ordered Zr0.75Ti0.25S2 (R-3m), pressure: 8 GPa by r2SCANh => calculated lowest direct band-gap energy E_dir 0.387 eV